trigonal ordered CdPbS0.5Te1.5 (No. 156) was studied in HSE06, where its electron effective mass m* equals 0.48 m_0.